GdAl3Ge in P3m1 was studied in r²SCAN, where its density ρ equals 4.74 g/cm^3, its decomposition energy (negative if stable) equals 144 meV per atom, its cohesive energy (E_coh) equals 4.01 eV/atom and its total density of states (TDOS) at EF equals 0.22 per eV per atom.
Within r²SCAN, thiospinel CuIr2S4 in Fd-3m is found to have a density ρ of 8.00 g/cm^3, a decomposition energy (negative if stable) of -42 meV per atom, a cohesive energy (E_coh) of 4.77 eV/atom and a total density of states (TDOS) at EF of 0.56 per eV per atom. In experiments on CuIr2S4 (Fd-3m), the density is 7.84 g/cm³ (cuproiridisite).
Within r²SCAN, CoPt2Zn in I4/mmm is found to have a density ρ of 15.42 g/cm^3, a decomposition energy (negative if stable) of 28 meV per atom, a cohesive energy (E_coh) of 4.75 eV/atom and a total density of states (TDOS) at EF of 0.39 per eV per atom.
AgCuO2 in C2/m was studied in GGA-PBE, where its density ρ equals 6.27 g/cm^3, its decomposition energy (negative if stable) equals 17 meV per atom, its cohesive energy (E_coh) equals 3.42 eV/atom and its total density of states (TDOS) at EF equals 0.26 per eV per atom.
Within r²SCAN, Mg3PtO5 in C2/m is found to have a density ρ of 6.01 g/cm^3, a decomposition energy (negative if stable) of 36 meV per atom and a cohesive energy (E_coh) of 4.97 eV/atom.
Within r²SCAN, LiCuO2 in P21/c is found to have a density ρ of 4.63 g/cm^3 and a cohesive energy (E_coh) of 4.01 eV/atom.
Within r²SCAN+U, BaLuCuFeO5 in P4mm is found to have a density ρ of 7.43 g/cm^3.
Pa2Ti in R-3m was studied in optB86b-vdW, where its density ρ equals 12.84 g/cm^3 and its total density of states (TDOS) at EF equals 2.06 per eV per atom.
LiNbO3-type NiTiO3 was studied in r²SCAN+U, where its density ρ equals 5.08 g/cm^3 and its decomposition energy (negative if stable) equals 10 meV per atom. When NiTiO3 (R-3) is measured, the density is 5.08 g/cm³.
NaNi4Sb2 in R-3m was studied in r²SCAN, where its density ρ equals 6.81 g/cm^3, its decomposition energy (negative if stable) equals 24 meV per atom, its cohesive energy (E_coh) equals 3.75 eV/atom and its total density of states (TDOS) at EF equals 0.65 per eV per atom.
PmHg6Zn in Fm-3m was studied in r²SCAN, where its density ρ equals 12.00 g/cm^3, its decomposition energy (negative if stable) equals 165 meV per atom and its total density of states (TDOS) at EF equals 0.73 per eV per atom.
Within r²SCAN, Sr2GaSbO6 in I4/m is found to have a density ρ of 6.30 g/cm^3, a decomposition energy (negative if stable) of -13 meV per atom and a cohesive energy (E_coh) of 5.07 eV/atom. When it is measured, the density is 6.22 g/cm³ (tetragonal).
NaLaMgWO6 in C2/m was studied in r²SCAN, where its density ρ equals 6.44 g/cm^3, its decomposition energy (negative if stable) equals -22 meV per atom and its cohesive energy (E_coh) equals 6.08 eV/atom.
KBa2Zn2N3 in I4/mmm was studied in r²SCAN, where its density ρ equals 4.60 g/cm^3, its decomposition energy (negative if stable) equals 89 meV per atom and its cohesive energy (E_coh) equals 3.16 eV/atom.
(C2H6O2Se)(CH4O2Se) in P1 was studied in r²SCAN+D4, where its density ρ equals 2.30 g/cm^3 and its decomposition energy (negative if stable) equals 287 meV per atom.
AcMnO3 in Imma was studied in r²SCAN+U, where its density ρ equals 8.70 g/cm^3, its decomposition energy (negative if stable) equals -68 meV per atom and its total density of states (TDOS) at EF equals 0.09 per eV per atom.